First-principles data

We ran r²SCAN on HSE06 geometries on Ge at the Al position next to La at the Al position in sapphire (Al₂O₃) (charge +2, spin 1/2, about C1 symmetry, nucleus: O with 4 Al at 1.88 to 2.24 Å and 1 O at 2.09 Å, with the most spin) (remark: in a test radical the isotropic part was over 25% off the all-electron value) and found that its ¹⁷O isotropic hyperfine coupling constant is -77.7 MHz and its anisotropic ¹⁷O hyperfine coupling constant b (A∥ = a + 2b) is -77.7 MHz. We ran PBEsol on the band of the antisymmetric C-H stretch of CH3 bonded to Sn (6 modes per cell) at the reacting site before the step O-SnMe3* + H2O → O-SnMe2(OH)* + CH4 (earlier: SnMe4 binds at O-H and loses Me as CH4) on InGaZnO₄ (amorphous, surface OH: 6.9 nm⁻²) (A_cell = 1.2 nm²) (remark: such values missed their lab check in r2SCAN+rVV10; one small patch, and a learned potential made the glass) and found that its mean harmonic wavenumber weighted by IR intensity is 3059 1/cm. We ran HSE06//r²SCAN+rVV10 on reconstructed α-cristobalite SiO₂(101) bearing NH₂, after adsorption of 4.9 HCl/nm² (A = 1.63 nm² per surface cell) (remark: the surface is metastable, as it has a lower form) and found that its change in vacuum level on surface modification, aligned to the potential in the slab interior is 2.32 eV. We ran PBEsol on a single Co adatom at a B step (with a triangular microfacet) of Os(0001) and found that its E(step foot) − E(terrace) is -0.538 eV. When a surface Hf atom (bonded to 6 O, and to C of the adsorbate; 1.1 Å below the adsorbate-free surface's top heavy atom) beside reacted AlMe2(OiPr) (split into C4H10AlO (on Hf and O) and CH3 (on Hf)) on bare m-HfO₂(001) surface (adsorbed at an areal density of 0.95/nm²) is calculated with HSE06 ΔSCF on r²SCAN+rVV10 geometries (remark: its lab check passed, but had no case like this; the surface is metastable, as it has a lower form; other products may be lower; less sure for a transition metal in a compound), the Hf 4f7/2 binding energy shift relative to the substrate peak is -0.12 eV. We ran r²SCAN on HSE06 geometries on As at the N position next to interstitial H in hexagonal GaN (charge 0, spin 1/2, about Cs symmetry, nucleus: N with 1 H at 1.06 Å and 3 Ga at 1.90 Å, 2.87 Å from the atom with the most spin) (remark: this charge is never the stable one) and found that its C_Q(¹⁴N) is 0.85 MHz and its spin-up minus spin-down electron count in the atom's Voronoi cell is 0.154 electrons. When interstitial Al in diamond cubic Si (space group Fd-3m) (charge +2, 1 unpaired electron, no free-carrier scattering, 1e20 defects/cm³) is calculated with r²SCAN + T-matrix and Boltzmann transport (remark: this method missed its lab check on dopants that give free carriers; leaves out scattering by the defect's spin or reorientation), the phonon thermal conductivity at 300 K including only the defect's force-constant perturbation and not its mass is 128 W/mK. We ran RPBE//r²SCAN+rVV10 on the reaction Zr(Me2amd)* + F* + H(Me2amd)(g) → Zr(Me2amd)2* + HF(g) (Me2amd = N,N'-dimethylacetamidinate) at a top Zr atom (originally bonded to 6 F) on beta-ZrF₄ (1̄11) (A = 1.80 nm² per surface cell) (remark: not checked against measurements) and found that its ΔE of ligand uptake is 2.04 eV. When a freestanding 2.88 nm (001) film of Al-Hf compound Al₃Hf (space group I4/mmm, #139) (Al3Ti-type (D022), 13 atomic planes, Al-terminated top and bottom) is calculated with RPBE on rescaled r²SCAN geometries (remark: this method missed its lab check on elements' work functions), the work function Φ is 4.19 eV. When an O vacancy near the interface of orthorhombic Hf₀.₅Zr₀.₅O₂(100) on amorphous Al₂O₃ (2.8 Å into orthorhombic Hf₀.₅Zr₀.₅O₂ from interface 2, site bonded to 2 Hf + 2 Zr) is calculated with HSE06 (remark: one site in one model), the M_tot (spin) for charge state +2 is 0.00 μB and the shortest distance between neighbouring atoms across the vacancy, Hf-Zr, charge state +2 is 3.80 Å. When the reaction CHOH* → CH* + OH* on Rh(100) is calculated with r²SCAN+rVV10//rev-vdW-DF2 (remark: not checked against measurements), the energy change of the surface reaction, each species adsorbed on its own is -1.12 eV. When the reaction Ru(chd)(CO)3* → Ru(CO)3* + chd* on Ru(10-15) precovered with 11.8 H per nm² (1.69 nm² cell, chd: 1,3-cyclohexadiene) is calculated with optB88-vdW//rev-vdW-DF2 (remark: the same calculation in rev-vdW-DF2 missed its lab check on clean surfaces' barriers; an adsorbed state may be short-lived; DFT didn't follow the whole path), the activation barrier relative to the adsorbed reactant is 1.25 eV.